Within MS1, InLa2MgN (P4/mmm) is found to have a density of states N(E) averaged over approximately EF ± 0.4 eV of 0.388 states/eV per atom.
YSi3 (I4/mmm) was studied in DFT (LDA), where its density of states N(E) averaged over approximately EF ± 0.4 eV equals 0.366 states/eV per atom.
A manganese dopant on an iron site (Mn_Fe) (next to 4 Co, 4 Fe and 4 Ni) in Ni2Pd2CoFe5 (P4/mmm) (x_Mn = 20%) was studied in DFT-r2SCAN, where its density of states N(E) averaged over approximately EF ± 0.4 eV equals 0.633 states/eV per atom, its degree of spin polarisation around EF equals -59.70 %, its total magnetization of the cell equals 20.14 Bohr magnetons and its highest spin magnetic moment among all atomic sites equals 3.599 Bohr magnetons.
Within DFT-HSE06, an oxygen dopant on a nitrogen site (O_N) (site 2 of 2) in In4N2PAs (R3m) (1-in-8 replacement) is found to have a density of states N(E) averaged over approximately EF ± 0.4 eV of 0.078 states/eV per atom.
La substituting for Ca in CaYNi2As2 (P-3m1) (1 in 4) was studied in HSE03, where its density of states N(E) averaged over approximately EF ± 0.4 eV equals 0.288 states/eV per atom.
Within DFT-HSE06, a neutral indium-on-palladium antisite (In_Pd) in AlInAg2Pd2Zr2 (P-4m2) (supercell size: 32 atoms) is found to have a density of states N(E) averaged over approximately EF ± 0.4 eV of 0.251 states/eV per atom.
Within DFT-r2SCAN, a niobium dopant on a hafnium site (Nb_Hf) (site 2 of 3) in Hf6C5 (R-3m) (1-in-18 replacement) is found to have a density of states N(E) averaged over approximately EF ± 0.4 eV of 0.377 states/eV per atom.
A neutral carbon interstitial defect (C_i) in Ir2FeCr (Pmm2) (supercell size: 32 atoms) was studied in r²SCAN+rVV10 (remark: doubtful: the cells may be in different spin or electronic states, so their differences needn't come from the stated change), where its density of states N(E) averaged over approximately EF ± 0.4 eV equals 0.713 states/eV per atom.